{"formula": "tetragonal Zr2TiO6", "sg": "P42/mnm, No. 136", "case": "(100) surface, 7.1 Å thick", "xc": "LDA", "remark": "doubtful: it includes the strain energy of another functional's geometry", "E_surf [J m-2]": 1.35}